Calculated properties

compound & system & method & remark & E_a(from adsorbed state, 400 °C) in the Arrhenius rate law [eV] & log10 of the first-order rate constant for reaction of the adsorbed species, in s⁻¹, at 400 °C & log10 of the back-reaction rate constant in s⁻¹ at 400 °C & decadic logarithm of the reaction probability per incident molecule at 400 °C \\
\hline
a-SiO2 with an OH site density of 4.1 sites/nm² & reaction [C2H3O2]* + MoOF4 → F* + [C2H3O2]MoOF3 at a full inhibitor layer of acetic acid (bound by AcOH + OH* → C2H3O2* + H2O; 3.4 per nm²), less one molecule per cell,, 1.45 nm² cell, gas at 10 Pa & transition-state theory on ωB97M-V//r²SCAN+rVV10 & not checked against measurements; from a constrained structure, not a true saddle; one patch of a glass that a learned potential made; the slab has a lower form; with estimated vibrations & 0.66 & 8.3 & 8.6 & -1.8 \\